Simulation summary

crystal	space group	case	functional	largest displacement of a host atom [Å]
TaWMo₂N₄	C2, monoclinic	neutral interstitial N (Nᵢ), 24-atom supercell	r2SCAN meta-GGA	0.666
La₂Pt₃NiGa₄	P4̄m2, tetragonal	neutral interstitial Ga (Gaᵢ), 30-atom supercell	r2SCAN meta-GGA	1.612
ordered Ba₀.₅Sr₀.₅Zn	P4/mmm, tetragonal	neutral H at an interstitial site (Hᵢ), 32-atom supercell	r2SCAN meta-GGA	0.143
BaSi2	P6/mmm	neutral Zn interstitial, 36-atom cell	r2SCAN meta-GGA	0.403